First-principles data

Crystal  Space group  Case  Method  Result
orthorhombic Ta2NbVN4  Pmm2  -  PBEsol+DMFT  largest local d moment surviving at long times in the paramagnet 0.036 μB; maximum instantaneous local moment of a d shell 1.681 μB
Nb2MoRu  P4/mmm  neutral Mo vacancy, 32-atom cell  GGA-PBEsol  DOS within ~0.4 eV of E_F 0.596 states/eV per atom
orthorhombic NbW(010) surface  Cmmm  6.8 Å thick film  HSE  computed bandgap 0.00 eV
monoclinic Ga2AlBAs4(010) surface  Cm  7.7 Å thick film  r2SCAN+rVV10  surface formation energy 0.82 J m⁻²
orthorhombic Hf3Ti2C2N3  Imm2  neutral Ti vacancy defect (Vac_Ti) (next to 4 C and 2 N), 50-atom supercell  optB88-vdW  DOS within ~0.4 eV of E_F 0.262 states/eV per atom
ZrTiSe2Te2  -  2D sheet  HSE  E_vac − E_F 5.02 eV
tetragonal YZrSb  I4/mmm  -  r²SCAN  mean atomic volume 25.4 Å^3/atom
TiTaSn  -  slab cut parallel to the (001) plane, approx. thickness 7 Å, Al instead of the outermost Sn  optB86b-vdW  computed bandgap 0.00 eV